Computed values

Al$_2$Te$_2$S [No. 14]; r2SCAN+rVV10; formation energy per atom: -0.73 eV/atom